DFT results

We ran DFT (r2SCAN) on ordered In₀.₅Al₀.₅N [P4̄m2] and found that its magnetic moment is 0.00 μ_B/atom.
When PtTiO₄ [I4₁md] is calculated with r2SCAN+U, the volume per atom is 10.7 Å^3/atom.